First-principles data

r2SCAN+U predicts that rhombohedral SrNi2(AsO4)2 (R-3, No. 148) has a largest atomic magnetic moment of 1.71 μ_B, a magnetisation μ_0M of 0.00 T and a lowest energy among non-FM spin configurations, referenced to FM of -4 meV per magnetic atom. r2SCAN+U gives monoclinic Ge2Mo2O7 (C2/m, No. 12) a largest atomic magnetic moment of 1.79 μ_B and a magnetisation μ_0M of 0.00 T. r2SCAN meta-GGA gives hexagonal CoRu7 (P-6m2, No. 187) a largest atomic magnetic moment of 1.35 μ_B, a magnetisation μ_0M of 0.00 T and an absolute spin polarisation at the Fermi level of 0.00 %. r2SCAN+rVV10 predicts that orthorhombic Rb2CrF5 (Pnma, No. 62) has a largest atomic magnetic moment of 2.35 μ_B, a magnetisation μ_0M of 0.00 T and a lowest energy among non-FM spin configurations, referenced to FM of -11 meV per magnetic atom.